Calculated properties

DFT (LDA) run on diamond (C), [110], [001] shear strain component = +3% finished: E_strained − E_unstrained = 9.162 meV per atom, σ_shear = 17.58 GPa
rev-vdW-DF2 run on Ca6SnSe2S6 (space group Fm-3m) finished: min. optical phonon freq. at Γ (imag. as negative) = 88.02 cm^-1
mBEEF run on La2CuGa (space group Pmm2) finished: formation energy = -0.39 eV/atom
PBEsol+DMFT run on cubic V3Si, -0.8% strain applied along the [111] axis finished: computed energy gap = 0.00 eV; vs lab value: unstrained V3Si (Pm-3n): band gap = 0 eV (a metal, no gap)
PET-MAD-S 1.6 (machine-learned potential) run on TaNbZn (space group P4/nmm) finished: atomic volume = 17.0 Å³/atom
DFT-PBEsol run on Sc3Ni2Zn (space group P4/mmm), lattice fixed to that of Sc3Pd2Zn finished: DOS within ~0.2 eV of EF = 0.714 states/eV per atom
rVV10 run on CuC2N3 (space group Cmcm) (remark: doubtful) finished: hole effective mass (harmonic mean over directions) = 1.094 m_e
r2SCAN+D3(BJ) run on Na2CsNbO4 (space group I-42m), (001) biaxial strain, ε∥ = -3%, ε⊥ = 0 finished: min. optical phonon freq. at Γ (imag. as negative) = 89.12 cm^-1, orientationally averaged electronic relative permittivity εr,∞ = 2.953, isotropically averaged refractive index n(λ → ∞) = 1.718, ne − no = 0.017
PET-OMat-S (machine-learned potential) run on CrPdFeNi3 (space group R3m) (remark: not the ground state) finished: bulk modulus B = 153 GPa
DFT-r2SCAN run on In2Ga2S5Se (space group C2), -3% strain applied along the [100] axis finished: E_strained − E_unstrained = 5.373 meV per atom, σ (uniaxial, tension positive) = -2.846 GPa
DFT-r2SCAN run on Ti5VNiPd (space group Pmm2), under biaxial strain of +1.5% in the (100) plane finished: unit-cell parameter a = 4.883 Å, unit-cell edge length b = 5.035 Å, c-axis length = 4.963 Å, mass density = 6.197 g/cm³, mean nearest-neighbor separation = 2.504 Å, min. Ti–1NN distance = 2.412 Å
LDA (VWN) run on Na2ThP2 (space group P-3m1) (remark: doubtful) finished: hole effective mass (harmonic mean over directions) = 1.111 m_e
SG4 run on Cd2SnSiBi4 (space group I-42m) finished: DOS within ~0.2 eV of EF = 0.274 states/eV per atom
DFT-PBEsol run on ScPS2 (space group Cm) finished: min. optical phonon freq. at Γ (imag. as negative) = 99.59 cm^-1
MS0 run on Be5Pt (space group F-43m), under biaxial strain of -1.2% in the (001) plane finished: E_strained − E_unstrained = 3.812 meV per atom, mean biaxial stress (tension positive) = -5.903 GPa
DFT-r2SCAN run on PbSn2ZnS4 (space group Cm), -1.5% biaxial strain in the (100) plane (remark: without LO-TO splitting) finished: highest phonon wavenumber at q = 0 (without LO–TO splitting) = 324 cm^-1